Computed values

When IrMgLiCl₆ (No. 163) is calculated with r2SCAN, the shortest Ir–Cl bond length is 2.36 Å, the shortest Mg–Cl bond length is 2.49 Å and the shortest Li–Cl bond length is 2.65 Å.

We ran r2SCAN on GaMoVC (No. 164) and found that its shortest V–C bond length is 2.03 Å, its shortest Mo–C bond length is 2.11 Å and its shortest V–Ga bond length is 2.69 Å.

When FeYbGe (No. 12) is calculated with r2SCAN, the shortest Fe–Ge bond length is 2.45 Å and the shortest Yb–Ge bond length is 2.91 Å.

We ran r2SCAN+rVV10 on Bi₃LaO₄I₄ (No. 38) and found that its shortest Bi–O bond length is 2.27 Å, its shortest La–O bond length is 2.39 Å, its shortest La–I bond length is 3.37 Å and its shortest Bi–I bond length is 3.38 Å.

When ErPrK₂S₄ (No. 10) is calculated with r2SCAN+rVV10, the shortest Er–S bond length is 2.74 Å, the shortest Pr–S bond length is 2.85 Å and the shortest K–S bond length is 3.14 Å.

We ran r2SCAN+rVV10 on Bi₄Pt (No. 15) and found that its shortest Pt–Bi bond length is 2.74 Å.

We ran r2SCAN+rVV10 on C26H36N2O10Zn (C2) and found that its shortest H–O bond length is 0.98 Å, its shortest N–H bond length is 1.01 Å, its shortest H–C bond length is 1.08 Å, its shortest C–O bond length is 1.22 Å, its shortest C–C distance is 1.39 Å and its shortest Zn–O bond length is 1.91 Å.

We ran r2SCAN on In₅Pd (No. 51) and found that its shortest Pd–In bond length is 2.68 Å.

We ran r2SCAN on Pd₃MnSr₂Sb₄ (No. 115) and found that its shortest Pd–Sb bond length is 2.68 Å, its shortest Mn–Sb bond length is 2.74 Å and its shortest Sr–Sb bond length is 3.51 Å.

When Cu₂NpLiP₂ (No. 164) is calculated with r2SCAN, the shortest Cu–P bond length is 2.35 Å, the shortest Li–Cu bond length is 2.54 Å and the shortest Np–P bond length is 2.91 Å.

We ran r2SCAN on Ta₂O₁₄S₃ (No. 33) and found that its shortest S–O bond length is 1.42 Å and its shortest Ta–O bond length is 1.70 Å.

We ran r2SCAN on RhCoZr₂As₂ (No. 6) and found that its shortest Co–As bond length is 2.49 Å, its shortest Zr–Co bond length is 2.49 Å and its shortest Zr–Rh bond length is 2.58 Å.

When Y2HfO5 (P21/c) is calculated with r2SCAN, the shortest Hf–O bond length is 1.97 Å and the shortest Y–O bond length is 2.25 Å.

When NpAc₃O₇ (No. 63) is calculated with r2SCAN+U, the shortest Np–O bond length is 2.12 Å and the shortest Ac–O bond length is 2.43 Å.

We ran r2SCAN on Ac2Mg6Si3 (P-62m) and found that its shortest Mg–Si bond length is 2.67 Å and its shortest Ac–Si bond length is 3.41 Å.

When AlTiFe₂ (No. 225) is calculated with r2SCAN, the shortest Fe–Al bond length is 2.52 Å and the shortest Fe–Ti bond length is 2.52 Å.

We ran r2SCAN+rVV10 on PaYS₄ (No. 12) and found that its shortest Pa–S bond length is 2.60 Å and its shortest Y–S bond length is 2.73 Å.

We ran r2SCAN on W₃BC (No. 63) and found that its shortest W–C bond length is 2.09 Å and its shortest W–B bond length is 2.20 Å.

When Sr3CuGa2 (Pnma) is calculated with r2SCAN, the shortest Cu–Ga bond length is 2.55 Å, the shortest Sr–Cu bond length is 3.13 Å and the shortest Sr–Ga bond length is 3.19 Å.

We ran r2SCAN+rVV10 on C₁₁H₁₃F₃O₇ (No. 4) and found that its shortest C–H bond length is 1.08 Å, its shortest C–O bond length is 1.21 Å and its shortest C–F bond length is 1.34 Å.

We ran r2SCAN+rVV10 on K₂RbOI (No. 123) and found that its shortest K–O bond length is 2.63 Å, its shortest Rb–O bond length is 2.76 Å and its shortest Rb–I bond length is 3.73 Å.

We ran r2SCAN on InAg₂Sr₅ (No. 140) and found that its shortest Ag–Ag distance is 2.86 Å, its shortest Sr–Ag bond length is 3.40 Å and its shortest Sr–In bond length is 3.61 Å.

We ran r2SCAN+U on NpRbCsBr₆ (No. 163) and found that its shortest Np–Br bond length is 2.78 Å, its shortest Rb–Br bond length is 3.50 Å and its shortest Cs–Br bond length is 3.65 Å.

We ran r2SCAN on Ag₅LuRa₂S₆ (No. 12) and found that its shortest Ag–S bond length is 2.39 Å, its shortest Lu–S bond length is 2.73 Å and its shortest Ra–S bond length is 3.24 Å.